Computed values

Q: What does DFT-r2SCAN give for a periodically ordered alloy containing 1 Zn_Mo per 16 Mo lattice sites in Mo (Im-3m, No. 229) (neutral Mo15Zn cell of symmetry Pm-3m, in tension along [100], other stresses relaxed)?
A: The lateral strain normal to both the tensile axis and [010] at 15% elongation is -4.6 %.

Task: estimate the DFT-r2SCAN result for Ru (Fm-3m, No. 225) (in compression along [110], other stresses relaxed) (remark: past the first instability in r2SCAN).
Answer: lateral strain ε_lat normal to the plane containing the load axis and [001] at 16% longitudinal compressive strain 1.9 %

Task: estimate the DFT-r2SCAN result for AlN (F-43m) (in tension along [100], other stresses relaxed).
Answer: lateral strain normal to both the tensile axis and [010] at 1% elongation -0.3 %, lateral strain normal to both the tensile axis and [010] at 2.5% elongation -0.8 %, lateral strain normal to both the tensile axis and [010] at 5% elongation -1.5 %, lateral strain normal to both the tensile axis and [010] at 7.5% elongation -2.2 %, lateral strain normal to both the tensile axis and [010] at 10% elongation -2.8 % and lateral strain normal to both the tensile axis and [010] at 12.5% elongation -3.2 %

Task: estimate the DFT-r2SCAN result for BAs (F-43m, No. 216) (under a constant hydrostatic tension of 2 GPa, in tension along [100], other stresses relaxed, stress and strain counted from the hydrostatic state).
Answer: [010] lateral strain at a longitudinal tensile strain of 30% -0.4 %, [010] lateral strain at a longitudinal tensile strain of 32.5% -0.4 %, [010] lateral strain at a longitudinal tensile strain of 35% -0.3 % and [010] lateral strain at a longitudinal tensile strain of 37.5% -0.4 %